With r2SCAN, we obtain for CsAuS (Cmcm, No. 63) a mass per unit volume of 5.90 g/cm³, an energy above the lowest-energy combination of other phases of -30 meV atom⁻¹ and a cohesive energy per atom of 3.27 eV per atom.